Ag5Pb2O6 [P-31m], In substituting for Ag (3-fold site), 1 in 10 | rev-vdW-DF2 (remark: doubtful: the average over energy may be far from the value at the Fermi level itself, and can even change the other way) | DOS within ~0.4 eV of EF: 0.156 states/eV per atom